DFT results

Formula & Space group & System & Method & Remark & Result \\
\hline
InGa4P4Sb & R3m & on the lattice of InAl4P4Sb & r2SCAN & - & calculated smallest direct gap 0.172 eV \\
Ag1 Hf2 Sb1 Ti4 & Pm & - & HSE06 & - & volume 18.5 Å³ per atom \\
Br2 I2 O1 W1 & P-1 & P-1 order with 71% unlike pairs & r2SCAN+rVV10 & - & energy relative to the C2/m order 6.345 meV/atom \\
Al5As4Bi & I-4 & - & GW (G0W0 from r2SCAN) & - & calculated smallest direct gap 2.336 eV \\
spinel Ni2GeO4 & - & at 7.5 GPa & TASK & - & net moment 0.57 μB per atom \\
SiCl2F3At & Cmce & at 0.5 GPa & HSE06+D3 & doubtful: the cell isn't fully relaxed & calculated band gap 3.20 eV \\
S3 W1 & Pm-3m & -0.5% uniaxial strain along [111] & PBEsol & - & calculated band gap 0.00 eV \\
C2H6Br5SeTa & Cmc2_1 & -0.8% biaxial strain in the (100) plane & optB88-vdW & doubtful & mean electron mass 3.75 electron masses \\
TaTi5 & P6/mmm & - & LDA & - & density of states within about 0.2 eV of the Fermi level 1.197 states/eV per atom \\
Ni1 Os2 W1 & P4/mmm & - & r2SCAN-L & - & energy of formation 0.01 eV per atom \\
Zn3CdHg2S6 & P1 & - & PBEsol0 & - & calculated smallest direct gap 2.619 eV \\
Mg4 Se1 Te4 Zn1 & Cm & +0.75% biaxial strain in the (001) plane & r2SCAN & - & calculated band gap 2.59 eV \\
Al1 Nb4 Sn1 & I422 & - & MS1 & - & volume 18.4 Å³ per atom \\
ordered W0.5Mo0.5O3 & - & nanosheet & SCAN & doubtful & ionization potential 9.12 eV \\
Cd1 Mg2 S4 Zn1 & P3m1 & - & SevenNet-l3i5 (machine-learned potential) & - & volume 23.1 Å³ per atom \\
Ir8 Pt1 & I4/mmm & - & r2SCAN & - & elastic constant C33 604.5 GPa; elastic constant C44 247.7 GPa; Poisson's ratio (Hill average) 0.252; longitudinal speed of sound in a polycrystal 5.402 km/s; transverse speed of sound in a polycrystal 3.110 km/s; elastic Debye temperature 423.3 K \\